CO2 (carbon dioxide) (P4_2/mnm) by SevenNet-l3i5 (machine-learned potential) → formation energy from the elements -0.1 eV atom⁻¹
PdSiS4 (P2/m) by HSE06+D3(BJ) (remark: doubtful: it includes the strain energy of another functional's geometry) → formation energy from the elements -0.6 eV atom⁻¹
Ga7AlTe8 (P3m1) by r²SCAN+D3(BJ) → formation energy from the elements -0.4 eV atom⁻¹
ScAgNiGa (F-43m) by r2SCAN meta-GGA → formation energy from the elements -0.4 eV atom⁻¹
BaAu2SiSe4 (I222) by MACE-MPA-0 (machine-learned potential) → formation energy from the elements -0.7 eV atom⁻¹
Rh3NiGa2 (P-3m1) by GGA-PBEsol → formation energy from the elements -0.5 eV atom⁻¹
NiAs-type chromium monotelluride by MACE-MPA-0 (machine-learned potential) → formation energy from the elements -0.1 eV atom⁻¹
InGa3NSb3 (P3m1) by GGA-PBEsol → formation energy from the elements 0.2 eV atom⁻¹
Ga5Al3N4As4 (R3m) by r2SCAN meta-GGA → formation energy from the elements -0.3 eV atom⁻¹
B7P4Sb3 (R3m) by rSCAN (remark: doubtful: it includes the strain energy of another functional's geometry) → formation energy from the elements 0.0 eV atom⁻¹
Cr5Te6Se2 (C2/m) by r2SCAN meta-GGA (remark: doubtful: it includes the strain energy of another functional's geometry) → formation energy from the elements -0.5 eV atom⁻¹
Zr2Hf2C3N (R-3m) by SevenNet-l3i5 (machine-learned potential) → formation energy from the elements -1.2 eV atom⁻¹